1. monoclinic CsLiCdBr$_4$ (space group #11): r2SCAN+rVV10 shifted to the HSE06 gap refractive index at 589 nm (at 21° from c) 1.80, refractive index at 589 nm (along b) 1.81, refractive index at 589 nm (at 35° from a) 1.87
2. orthorhombic manganese(II) tetrafluoroborate (Mn(BF$_4$)$_2$) (space group #62): r2SCAN+U mean electron effective mass 40.00 electron masses
3. cubic Mn$_2$PdTe$_4$ (space group #227): r2SCAN+rVV10 theoretical band gap with spin-orbit coupling 0.00 eV
4. tetragonal Ni$_{12}$SnGe$_3$ (space group #123): r²SCAN nearest neighbours (Ni–Ge) 2.48 Å, nearest neighbours (Ni–Ni) 2.49 Å, nearest neighbours (Ni–Sn) 2.53 Å
5. tetragonal Y$_2$Rh$_3$IrP$_4$ (space group #115): r²SCAN states at Fermi level with spin-orbit coupling 0.38 per eV per atom, cohesive energy with spin-orbit coupling 5.54 eV/atom
6. orthorhombic Y$_2$PtAuGa$_4$ (space group #38): r²SCAN elastic constant (C44) 53.7 GPa, elastic constant (C55) 66.5 GPa, elastic constant (C66) 86.4 GPa
7. orthorhombic Ba$_2$Pd$_8$P (space group #38): r²SCAN field gradient Vzz (Ba) -4.55 ×10²¹ V/m², field gradient's asymmetry (Ba) 0.38, quadrupole coupling size (Ba) 26.0 MHz, highest NQR line (Ba) 13.3 MHz, field gradient Vzz (P) 1.93 ×10²¹ V/m², field gradient's asymmetry (P) 0.70
8. wurtzite beryllium oxide: r²SCAN gap slope with pressure 49.2 meV/GPa, theoretical gap slope with log volume -11.1 eV, theoretical least direct gap slope with log volume -11.1 eV, hydrostatic bulk modulus 226 GPa [experiment: bulk modulus = 224.4 GPa (wurtzite, 298 K, adiabatic, Hill average from single-crystal constants, ultrasonic pulse)]
9. tetragonal potassium tetrafluorobromate (KBrF$_4$) (space group #140): r²SCAN mean Bader basin volume (K) 19.1 Å³, mean Bader basin volume (Br) 17.8 Å³, mean Bader basin volume (F) 16.2 Å³
10. rhombohedral GdThAs$_2$ (space group #166): r2SCAN+rVV10 states at the Fermi level 0.38 per eV per atom
11. monoclinic Pd$_2$PtTe$_6$ (space group #12): r2SCAN+rVV10 nearest neighbours (Pt–Te) 2.68 Å, nearest neighbours (Pd–Te) 2.69 Å
12. tetragonal TaMoO$_4$ (space group #109): r2SCAN+U mean Bader basin volume (Ta) 9.2 Å³, mean Bader basin volume (Mo) 11.4 Å³, mean Bader basin volume (O) 12.3 Å³